PBEsol run on In5Ga2As7 (R3m) finished: formation enthalpy = -0.21 eV per atom
LDA run on CuHf2Bi3 (P-4m2) finished: calculated VBM–CBM gap = 0.00 eV
optB88-vdW run on InScTi2Ag2 (I4mm) finished: magnetic moment = 0.26 μB/atom
LDA run on InSn (P4/mmm) finished: volume = 25.5 A^3/atom
LDA run on TiReSeTe3 (P3m1) finished: calculated VBM–CBM gap = 0.00 eV
HISS run on RhPtNiAl3 (P3m1), -4.5% isotropic strain within the (0001) plane finished: calculated VBM–CBM gap = 0.00 eV
HSE06 run on MgGaAlSeS2Te (P1) finished: volume = 25.7 A^3/atom
r2SCAN+D3(BJ) run on Cu2InGaTe4 (I-4) (remark: without LO-TO splitting) finished: top zone-centre optical mode = 270 cm^-1
r²SCAN run on La2PtAl3 (R-3m) finished: resistivity ρ at 300 K = 31.5 μΩ·cm
PBEsol run on LiNbO2 (P63/mmc), -3% uniaxial strain along [11-20] finished: energy relative to the unstrained structure = 11.53 meV/atom, σ (uniaxial, tension positive) = -13.34 GPa
SCAN+rVV10 run on AgCuSn2 (P4/mmm) finished: volume = 19.7 A^3/atom
r²SCAN run on VTl2F4 (I4/mmm), +1.6% biaxial strain in the (001) plane finished: cell parameter a = 4.199 angstrom, c = 13.79 angstrom, crystal density = 7.317 g/cm³, mean distance to the closest neighbouring atom = 2.274 angstrom, shortest V–neighbor distance in the first coordination shell = 2.058 angstrom, longest V bond length in the first coordination shell = 2.100 angstrom
rev-vdW-DF2 run on ScZr4 (I4/m) finished: calculated VBM–CBM gap = 0.00 eV
SCAN run on YTiNb2Ge2 (P4mm) finished: DOS near E_F (about ±0.2 eV) = 0.782 states/eV per atom
PBEsol run on Sr2RhAuN (P4/mmm) finished: DOS near E_F (about ±0.2 eV) = 0.411 states/eV per atom, modulus of rigidity (Hill average) = 39.02 GPa, polycrystalline Young's modulus (Hill) = 100.1 GPa, elastic constant C11 = 119.8 GPa, elastic constant C12 = 26.60 GPa, elastic constant C13 = 38.04 GPa
LDA run on CsZnTlF4 (I4mm) finished: minimum optical phonon frequency ω_min at the Γ point (imaginary modes negative) = 46.56 cm^-1